Calculated properties

r²SCAN run on V2AlC (P63/mmc), Ge on V's site finished: magnetic moment on the Ge atom = 0 μB, relaxation volume = 2.8 Å3, shortest germanium-carbon distance = 2.17 Å, shortest germanium-aluminum distance = 2.69 Å
r²SCAN+rVV10 run on Ge-doped polar orthorhombic Hf0.25Zr0.75O2 (Pca2₁) with Ge on 3.12% of cation sites, unstressed, one Zr24Hf7GeO64 SQS, uniform polarization inversion, SA-type oxygen displacement across the cation planes, Pbcm structure on the path finished: average relative displacement of anions and cations on polarization reversal = 0.738 Å, effective anion charge averaged over the switching path = -2.04 e
r²SCAN run on initially bare Cu(111), then modified (added S: 13.7 per nm²), recoil ejection of S from the surface, kick along the outward normal to the S atom, which has 4 S-Cu bonds to the surface and is outermost, 0.66 nm² cell at 0 K (remark: this method missed its lab check on differences between elements' cohesive energies) finished: ΔE for removal of neutral S to infinity (all atoms frozen) = 6.68 eV
B3LYP-D4/C-PCM run on the first intermediate in the aqueous cleavage of the Ga-N bond of Ga(OH)2(H2O)-NHGa(OH)2(H2O) (a cluster model of GaN) by two HF, 3 further explicit waters, etchant at 1 mol/L, its parts already together, a path on which the metal first binds the new group; at this point: with the bond whole and a new group other than water on the metal finished: bond angle between the newly attached and departing groups = 121 °
r²SCAN run on amorphous Ga-Zn oxide (Ga:Zn = 2:1), O atom (bonded to 3 Ga; 3.63 Å from the defect) at interstitial H (charge -1; as H on metal; nearest metals Ga at 1.5 Å, Zn at 2.4 Å, Ga at 2.5 Å, Ga at 2.9 Å and Ga at 3.3 Å) (remark: not checked against measurements; a learned potential made the glass; usually not the lowest form at this charge; without the cell's charged background, about 0.2 eV higher per unit of positive charge; with the core hole its sign may differ) finished: O 1s binding energy shift without final-state effects, relative to the O average in the defect-free film = 0.01 eV, initial-state oxygen 1s core-electron binding energy minus that of the same atom without the defect = -0.28 eV
r²SCAN+rVV10 run on a shorted capacitor of polar (Pca21) ZrO2 (001) between W(110) electrodes, 8 cation planes thick, bcc W strained to fit the film, abrupt single-domain model, polarization counted from cubic fluorite, with 1/2 O removed and 1/2 N added for each outermost cation at its top interface, polarized toward the top interface, planes counted from the interface that the polarization points away from (remark: not checked against measurements) finished: mean cation Bader charge q_Bader in cation plane 1 = 2.45 e, mean cation Bader charge q_Bader in cation plane 2 = 2.68 e, mean cation Bader charge q_Bader in cation plane 3 = 2.68 e, mean cation Bader charge q_Bader in cation plane 4 = 2.68 e, mean cation Bader charge q_Bader in cation plane 5 = 2.68 e, mean cation Bader charge q_Bader in cation plane 6 = 2.68 e
r²SCAN+rVV10 run on vacuum-separated ZrO2 (001) slab containing 6 cation planes and constructed from the antipolar orthorhombic structure (space group Pbca), Miller indices referred to a 10.1 × 5.3 × 5.1 Å cell, under -3% biaxial strain, clean surfaces (remark: not checked against measurements; it may have no barrier to the lower form; only metastable) finished: surface formation energy (mean of both faces, relative to the equally strained crystal) = 2.02 J m-2, energy difference ΔE relative to the undeformed monoclinic (P21/c) bulk crystal = 637.6 meV per cation, energy relative to the most stable structure found for this film = 36 meV per cation, size of the vacuum-level shift from one face to the other = 0.00 eV
transition-state theory with Eckart tunneling on PBE0-D3(BJ)//ωB97X-D3(BJ) run on vapor-phase conversion of Ti(CH3)Cl3 and SiH2I2 into Ti(CH3)Cl2I and SiH2ClI by exchange of ligands (remark: not checked against measurements) finished: log10(k∞/cm³ molecule⁻¹ s⁻¹) at 100 °C = -27.5, log10(k∞/cm³ molecule⁻¹ s⁻¹) at 200 °C = -24.9, log10(k∞/cm³ molecule⁻¹ s⁻¹) at 300 °C = -23.2, log10(k∞/cm³ molecule⁻¹ s⁻¹) at 400 °C = -22.0
HSE06 ΔSCF run on structural model 2 of SiO2 on (001)-oriented Si, O atom (bonded to 2 Si at 1.60 to 1.63 Å with an angle of 137°; 2.6 Å from the defect's centre; 1.5 Å into the amorphous SiO2 from the interface) at interstitial H (charge +1; 0.3 Å into the Si from the interface) in a stack (remark: atoms' shifts narrowly missed their lab check; one small model of the interface) finished: oxygen 1s binding energy minus its average over the interior of the amorphous SiO2 lacking the defect = 0.21 eV
HSE06 run on 4H-SiC (P63mc), Al on Si's site next to Cl on C's site, 4H polytype, charge -1, spin 1/2, on the hexagonal site of C and the quasi-cubic site of Si, about C1 symmetry, nucleus: Si with 4 C at 1.88 to 1.90 Å, 2.65 Å from the atom with the most spin (remark: rough, as it's sensitive to the k-mesh; the isotropic part lacks core polarization) finished: isotropic ²⁹Si hyperfine parameter A_iso = -27.9 MHz, axial component b of the ²⁹Si hyperfine tensor (A∥ = a + 2b) = -1.24 MHz
r²SCAN run on amorphous gallium zinc oxide with an atomic Ga:Zn ratio of 1:1, O atom (neighbours Ga at 1.92 Å (which has 4 O), Zn at 2.00 Å (4 O), Zn at 2.01 Å (4 O), Zn at 2.15 Å (4 O); 3.04 Å from the defect) at an O vacancy (charge 0; the missing O was bonded to 2 Ga and 1 Zn; nearest metals Ga at 1.7 Å, Zn at 1.9 Å, Ga at 2.9 Å, Ga at 3.0 Å and Ga at 3.6 Å) (remark: not checked against measurements; a learned potential made the glass; includes a lasting rearrangement of the glass; with the core hole its sign may differ) finished: O 1s binding energy shift without final-state effects, relative to the O average in the defect-free film = 0.60 eV, initial-state oxygen 1s core-electron binding energy minus that of the same atom without the defect = 1.11 eV
r²SCAN run on amorphous Ga-Zn oxide (Ga:Zn = 1:5), O atom (bonded to 4 Zn; 3.34 Å from the defect) at an O vacancy holding one H (charge -1; as H on metal; the missing O was bonded to 1 Ga and 3 Zn; nearest metals Ga at 1.6 Å, Zn at 1.7 Å, Zn at 2.1 Å, Zn at 2.2 Å and Zn at 3.0 Å) (remark: not checked against measurements; a learned potential made the glass; it may ionize in a larger cell; metals trap two of the electrons, and in HSE06 such forms are almost never as stable as charge +1; without the cell's charged background, about 0.2 eV higher per unit of positive charge; with the core hole its sign may differ) finished: O 1s binding energy shift without final-state effects, relative to the O average in the defect-free film = -0.65 eV, initial-state oxygen 1s core-electron binding energy minus that of the same atom without the defect = -0.13 eV
HSE06 run on beta-Ga2O3 (C2/m, #12), Mg-Fe pair (Mg_Ga–Fe_Ga), charge +1, spin 3/2, on the Ga site with 6 O at a mean 2.00 Å and the Ga site with 6 O at a mean 2.00 Å, about C1 symmetry, nucleus: Ga with 6 O at 1.92 to 2.12 Å, 3.09 Å from the atom with the most spin (remark: the ground state is unsure) finished: ⁶⁹Ga quadrupole coupling constant = 17.9 MHz, EFG asymmetry (Vxx − Vyy)/Vzz = 0.73, ∫(ρ↑ − ρ↓) dV over the atom's Voronoi cell = 0.003 electrons, net s-electron spin within the atom's projector augmented-wave sphere = 0.001 electrons, p-orbital spin population in the atom's PAW sphere = 0.002 electrons
optB88-vdW on rev-vdW-DF2 geometries run on bare rutile SnO2(110), ordered monolayer of the carboxylic acid C12H24O2 (R-COOH → RCOO* + H*, R = undecyl, H* on a surface anion) (remark: not checked against measurements; sensitive to the slab's thickness; a small difference, which magnifies errors) finished: ΔE_rxn per additional molecule for a coverage change from 2.33 to 3.11 nm⁻² (exothermic if negative) = -3.0 eV
harmonic transition-state theory on optB88-vdW//rev-vdW-DF2 run on the reaction HCOOH* → CHOH* + O* on Ru(0001) precovered with 1.9 (Cp) per nm², 1.59 nm² cell (remark: the same calculation in rev-vdW-DF2 missed its lab check on clean surfaces' barriers) finished: log10(k1/s⁻¹), forward step, T = 200 °C = 4.4, log10(k1/s⁻¹), forward step, T = 300 °C = 5.8, log10(k1/s⁻¹), forward step, T = 400 °C = 6.7
RPBE on r²SCAN+rVV10 geometries run on isolated Sr atom on free-standing monolayer 1H-MoS2 containing a tilt grain boundary of misorientation angle 21.8° made of 5- and 7-membered rings with S-S homoelemental bonds (remark: not checked against measurements) finished: ΔE‡ for passage through the sheet, relative to the landing site = 4.91 eV
r²SCAN run on extra O atom at an interstitial site near the amorphous Al2O3/amorphous InGaZnO4 interface, interface 2, depth 6.0 Å (a-InGaZnO4), coordinated by 2 O at charge +2 and by 1 Ga, 3 In, 1 Zn at charge -2 (remark: one site in one model; the defect moves or rebonds away from this site; not converged with the cell's size; the same calculation in HSE06 missed its lab check) finished: effective Hubbard correlation energy U of the defect at charge 0 = 0.92 eV
LAK on r²SCAN geometries run on amorphous indium gallium oxide with an atomic In:Ga ratio of 3:1, In atom (bonded to 6 O; 3.49 Å from the defect) at interstitial H (charge -1; as a hydroxyl; nearest metals In at 2.6 Å, In at 2.6 Å, In at 2.9 Å, In at 3.2 Å and In at 3.5 Å) (remark: such values missed their lab check, which had only other elements; a learned potential made the glass; metals trap two of the electrons, and in HSE06 such forms are almost never as stable as charge +1) finished: quadrupole coupling constant C_Q of ¹¹⁵In = 266 MHz
PBEsol ΔSCF on HSE06 geometries run on HfO2/SiO2/Si0.5Ge0.5(001) (channel strained to Si), Ge atom (bonded to 3 Si at 2.37 to 2.40 Å and 1 Ge at 2.40 Å; 6.1 Å from the defect's centre; 7.4 Å into the Si0.5Ge0.5 from the Si0.5Ge0.5/SiO2 interface at the channel's upper face) at interstitial H (charge -1; 7.2 Å into the Si0.5Ge0.5 from the Si0.5Ge0.5/SiO2 interface at the channel's upper face) in a stack (remark: atoms' shifts narrowly missed their lab check; one small model of the interface; the alloy is an ordered stand-in) finished: Ge 2p BE shift (reference: mean line position inside defect-free Si0.5Ge0.5) = -0.14 eV, initial-state component of the Ge 2p binding-energy shift, referenced to the average peak position inside the pristine Si0.5Ge0.5 = -0.13 eV, Ge 2p core-level shift due to final-state screening, measured from the interior average of the Si0.5Ge0.5 with the defect absent = -0.01 eV
PBEsol on HSE06 geometries run on tetragonal SrTiO3 (I4/mcm, #140), Ru on the Ti site, charge 0, spin 1, about C1 symmetry, nucleus: Ti with 6 O at 1.87 to 2.04 Å, 3.92 Å from the atom with the most spin (remark: hardly checked against measurements for such a metal; some of the distortion may be the host's own) finished: ⁴⁷Ti Fermi contact term a_iso = 1.06 MHz, axial component of the ⁴⁷Ti hyperfine tensor, (A∥ − a_iso)/2 = -0.10 MHz
dielectric-dependent r²SCAN hybrid on r²SCAN geometries run on Si (Fd-3m, #227), Si-site Se impurity at the 90-degree Shockley partial dislocation, Burgers vector 1/6⟨112⟩, line along ⟨110⟩, glide plane (111), core structure: glide set, with the single-period reconstruction, one defect per 15.4 Å of line (remark: the same calculation in r2SCAN missed its lab check; the clean core has a lower form, which was corrected for) finished: binding energy to the dislocation (positive = attractive) for a mid-gap Fermi level, charge state 0 at the core and +1 in the bulk = 1.28 eV
r²SCAN run on NiSi (Pnma, #62), freestanding (001) thin film (t = 1.11 nm), 16-atomic-layer slab, both surfaces Si-terminated, unrelaxed spacing of 0.59 Å to the subsurface Ni layer, ordered Cl adlayer (5.9 atoms/nm²) on the top surface, T = 300 K, transport along [100] (remark: not checked against measurements) finished: ballistic Landauer conductance per width = 6.53 G₀/nm, Sharvin conductance per unit cross section GSh/A = 0.454 ×10¹⁵ S/m², per-area ballistic conductance ratio (G/A)/(G/A)_bulk = 0.701, conductivity relative to bulk at the same constant relaxation time = 0.418, ballistic conductance normalised by that of the bare film for the same transport direction = 1.00
binary-encounter-Bethe (BEB) theory on G0W0 levels//ωB97X-D3(BJ) run on gaseous GeCl2I, name: dichloroiodogermyl radical (remark: this method missed its lab check) finished: maximum total electron-impact ionization cross section = 15.6 Å²
B3LYP-D4/C-PCM with no outer waters run on [Ce(C5H7O2)2(H2O)4]⁺(aq), square antiprismatic, doublet, ligand bound by 4 carbonyl O; ligand, in any protonation state: acetylacetonate finished: harmonic wavenumber of the highest-frequency mode = 3841 cm⁻¹